DFT results

Task: estimate the r2SCAN+U result for RaLaFe2O5 (space group Pmma).
Answer: total magnetic moment per atom 0.00 μ_B/atom